Ba2Cu2PaSe5 (C2/m); r²SCAN+rVV10; electron mass (along [10−1]): 0.46 m_e; electron mass (along b): 0.66 m_e; electron mass (at 22° from [101]): 1.2 m_e
LiPdGaO4 (Imma); DFT (r2SCAN); electron mass (along c): 0.73 m_e; electron mass (along b): 0.82 m_e; electron mass (along a): 0.84 m_e
NaNbS2 (P63/mmc); DFT (r2SCAN); electron mass (in the ab plane): 0.81 m_e; electron mass (along c): 0.46 m_e
Ca2CoNbO6 (P21/m); r²SCAN+U; electron mass (along c): 18 m_e; electron mass (normal to the bc plane): 20 m_e; electron mass (along b): 26 m_e